otherwise H-covered Ge(111), reaction F* + H* → HF(g) (recombinative desorption) at two neighbouring top atoms (Ge-F and Sn-H), 1.25 nm² cell | transition-state theory on rev-vdW-DF2//r2SCAN+rVV10 (remark: r2SCAN+rVV10 missed its lab check on barriers) | decadic logarithm of the kinetic constant for passing over the barrier, k in s⁻¹, at 300 °C 2.3 | decadic logarithm of the kinetic constant for passing over the barrier, k in s⁻¹, at 400 °C 3.9 | decadic logarithm of the kinetic constant for passing over the barrier, k in s⁻¹, at 500 °C 5.1
SiH3CH3(ads) → SiH2CH3(ads) + H(ads) on Si-terminated CoSi2(111), CO-precovered at 3.6 nm⁻², in-plane cell area 1.12 nm² | harmonic transition-state theory on optB88-vdW//rev-vdW-DF2 (remark: the same calculation in rev-vdW-DF2 missed its lab check on clean surfaces' barriers) | log10(k1/s⁻¹), forward step, T = 200 °C 5.5 | log10(k1/s⁻¹), forward step, T = 300 °C 6.7 | log10(k1/s⁻¹), forward step, T = 400 °C 7.5 | lg(k_rev/s⁻¹) at 300 °C, site-normalised, unit coverages 5.7
hafnium carbide (HfC) in Fm-3m, Ga_C center, element-rich limits at μi = μi(pure element) or where a vacancy formation energy reaches zero, other compounds neglected | RPBE on r2SCAN geometries (remark: not checked against measurements) | Ga impurity formation energy in the Hf-rich limit, referenced to bulk Ga 2.77 eV | Ga impurity formation energy in the C-rich limit, referenced to bulk Ga 3.89 eV
reaction Ni(tmeda)Cl2* → Ni(CH3N(CH3)CH2CHN(CH3)CH3)Cl2* + H* on Al/Ni-terminated NiAl(110) precovered with 21.9 Ni per nm², 1.64 nm² cell, tmeda: tetramethylethylenediamine | harmonic transition-state theory on RPBE//rev-vdW-DF2 (remark: may include the slab's own magnetism; the barrier may be too low, as DFT didn't follow the whole path; may be too fast, as any rise to the separated fragments isn't counted; may be bound too weakly, as this method favours another spin) | log10 of the fraction of gas-phase collisions with the surface that lead to reaction at 300 °C -10.2
Ru(cymene)(tmm) adsorbed on Ru(0001) precovered with 7.5 NH per nm², 1.59 nm² cell, cymene: p-cymene, tmm: trimethylenemethane | optB88-vdW//rev-vdW-DF2 (remark: the same calculation in rev-vdW-DF2 missed its lab check on clean surfaces; the layer has a lower arrangement that the search missed; it binds differently on the clean surface) | change in E_ads with respect to the pristine surface (positive = less strongly bound) 0.52 eV
antiparallel heterobilayer of CdCl2 on SnSe2 undergoing interlayer sliding from AbC AcB to AbC BaC, stacking sequence read from the bottom up, capital letters denote anions, lattice-matched by strain | r2SCAN+rVV10 (remark: not checked against measurements) | lattice constant a 3.815 Å | biaxial strain ε applied to the SnSe2 layer -0.03 % | biaxial strain ε applied to the CdCl2 layer 0.06 % | electrostatic potential step change (top − bottom, in vacuum) 7.1 mV | switchable 2D polarisation (half the magnitude of the change in vertical dipole per unit area) 0.031 pC/m | interlayer binding energy per unit area for the AbC AcB stacking 12.92 meV/Å^2
amorphous Ga-Zn oxide (Ga:Zn = 1:2), Zn atom (neighbours O at 1.92, 1.94, 1.99 and 2.05 Å; nearest metal Zn at 2.72 Å; 4.99 Å from the defect) at an O vacancy holding one H (charge 0; as H on metal; the missing O was bonded to 1 Ga and 3 Zn; nearest metals Ga at 1.7 Å, Zn at 2.0 Å, Zn at 2.8 Å, Zn at 3.1 Å and Ga at 3.5 Å) | r2SCAN meta-GGA (remark: a learned potential made the glass; the structure isn't a minimum in HSE06; it may ionize in a larger cell; this form is never the stable one in HSE06) | l = 0 component of the spin population in the atom's PAW augmentation sphere 0.004 electrons | p-electron spin moment of the atom within its PAW sphere 0.001 electrons | d contribution to the atomic spin moment inside the PAW sphere 0.001 electrons
elementary step CH3CCH2* → CH2CCH2* + H* on the Al/Cu-terminated η2-CuAl(001) surface, with cell axes ordered b < c < a | optB88-vdW//rev-vdW-DF2 (remark: not checked against measurements) | reaction energy with each species adsorbed separately -0.45 eV
amorphous In-Ga-Zn-O (In:Ga:Zn = 1:1:4), O atom (neighbours Ga at 1.84 Å (which has 4 O), Zn at 1.95 Å (4 O), Zn at 1.98 Å (5 O), Zn at 2.29 Å (4 O); 3.01 Å from the defect) at interstitial H (charge -1; as H on metal; nearest metals Zn at 1.6 Å, Zn at 1.7 Å, In at 2.9 Å, In at 2.9 Å and Zn at 3.0 Å) | r2SCAN meta-GGA (remark: not checked against measurements; a learned potential made the glass; usually not the lowest form at this charge; without the cell's charged background, about 0.2 eV higher per unit of positive charge; with the core hole its sign may differ) | initial-state contribution to the O 1s binding energy shift from the average over O atoms in the defect-free film 0.26 eV | O 1s binding energy shift without final-state effects, relative to the same atom in the absence of the defect 0.18 eV
amorphous In-Ga oxide (In:Ga = 3:1), O atom (bonded to 3 In at 2.07 to 2.14 Å) (the lower in coupling of 2 such), defect-free, quenched sample 5 | r2SCAN with semicore states (remark: such values missed their lab check; a learned potential made the glass) | ¹⁷O quadrupole coupling constant (C_Q) 3.04 MHz
W(110) with half a monolayer of O adsorbed at three-fold hollows in a (2×1) pattern, O atom (in O2Ru; bonded to Ru, and to 3 W of the surface) of reacted RuO4 (split into O2Ru (on W) and 2 × O (on W)), surface concentration Γ = 0.88 nm⁻² | PBEsol ΔSCF on r2SCAN+rVV10 geometries (remark: its lab check passed, but had no case like this; other products may be lower) | BE(O 1s) relative to the Fermi edge with single-line experimental calibration 530.93 eV
otherwise H-terminated Si(110), band of the Si-H stretch of SiH bonded to three Si (the lower in wavenumber of 2 such; one mode per cell) at the reacting site after the step SiH3CH3(g) → SiH3* + CH3* (at two bonded surface atoms (bare Si and bare Si)), in-plane cell area of 1.3 nm² | DFT (PBEsol) (remark: not checked against measurements; the product may have lower forms) | out-of-plane IR intensity per cell 5.8 km/mol